Computed values

r2SCAN gives the Ca2Au2InAl3 (010) surface (Cm) (top layer Ca2Au2InAl3, then Ca2Au2InAl3) a change in distance of the outermost Ca atoms from the slab midplane on relaxation of 0.11 angstrom, a change in distance of the outermost Au atoms from the slab midplane on relaxation of -0.12 angstrom, a change in distance of the outermost In atoms from the slab midplane on relaxation of 0.22 angstrom and a change in distance of the outermost Al atoms from the slab midplane on relaxation of 0.00 angstrom.
r²SCAN+rVV10 gives the (010) surface of NiC6N2H4Br2 (Pmc21) (ending in H (out of HBr) over C (out of 3 C), H, H, 2 C (out of 3 C), Br (out of HBr) and CN) a change in distance of the outermost H atoms from the slab midplane on relaxation of -0.02 angstrom.
r2SCAN gives the (001) surface of Ru2Ge3 (P-4c2) (ending in half a plane of RuGe2 over Ru) a change in distance of the outermost Ru atoms from the slab midplane on relaxation of -0.16 angstrom and a change in distance of the outermost Ge atoms from the slab midplane on relaxation of -0.19 angstrom.
r2SCAN predicts that the BaNb4O11 (10-12) surface (P6322) (top layer O, then O and 2 Nb) has a change in distance of the outermost O atoms from the slab midplane on relaxation of -0.17 angstrom.
r2SCAN gives the Cu2BS3 (010) surface (Cc) (top layer BS2, then Cu) a change in distance of the outermost B atoms from the slab midplane on relaxation of -0.47 angstrom.
r2SCAN predicts that the LaNi2Sn2 (100) surface (P4/nmm) (top layer LaNi2Sn2, then LaNi2Sn2) has a change in distance of the outermost La atoms from the slab midplane on relaxation of -0.17 angstrom and a change in distance of the outermost Sn atoms from the slab midplane on relaxation of 0.19 angstrom.
r2SCAN predicts that the Ag2ZnZr2F14 (100) surface (C2/m) (top layer AgF3, then Zr) has a change in distance of the outermost Ag atoms from the slab midplane on relaxation of -0.38 angstrom.
r²SCAN+rVV10 predicts that the (001) surface of VOF3 (P21/c) (ending in F over O) has a change in distance of the outermost F atoms from the slab midplane on relaxation of 0.58 angstrom.
r2SCAN gives the cobalt arsenic sulfide (110) surface (Pmn21) (top layer AsS, then 2 Co) a change in distance of the outermost S atoms from the slab midplane on relaxation of -0.16 angstrom and a change in distance of the outermost As atoms from the slab midplane on relaxation of -0.07 angstrom.
r2SCAN gives the Tb3InS6 (010) surface (Pnnm) (top layer Tb, then S and S) a change in distance of the outermost Tb atoms from the slab midplane on relaxation of -0.55 angstrom.
r2SCAN predicts that the Fe2AlO4 spinel (111) surface (top layer a half-occupied layer of Fe, then Al) has a change in distance of the outermost Fe atoms from the slab midplane on relaxation of -0.30 angstrom.
r2SCAN predicts that the (100) surface of HoSe2 (P4/nmm) (ending in HoSe2 over HoSe2) has a change in distance of the outermost Ho atoms from the slab midplane on relaxation of -0.31 angstrom.
r2SCAN gives the C15 LaNi2 (100) surface (top layer a half-occupied layer of La, then 2 Ni) a change in distance of the outermost La atoms from the slab midplane on relaxation of -0.31 angstrom.
r2SCAN predicts that the Au4Ga3 (101) surface (I4/mmm) (top layer a half-occupied layer of Ga, then Au) has a change in distance of the outermost Ga atoms from the slab midplane on relaxation of -0.81 angstrom.
r2SCAN predicts that the (100) surface of Ag2GeS3 (Cmc21) (ending in AgS over GeS) has a change in distance of the outermost Ag atoms from the slab midplane on relaxation of -0.59 angstrom and a change in distance of the outermost S atoms from the slab midplane on relaxation of 0.05 angstrom.
r2SCAN gives the Ba2SrO3 (103) surface (Fddd) (top layer Ba2SrO3, then Ba2SrO3) a change in distance of the outermost O atoms from the slab midplane on relaxation of -0.14 angstrom, a change in distance of the outermost Ba atoms from the slab midplane on relaxation of 0.04 angstrom and a change in distance of the outermost Sr atoms from the slab midplane on relaxation of -0.14 angstrom.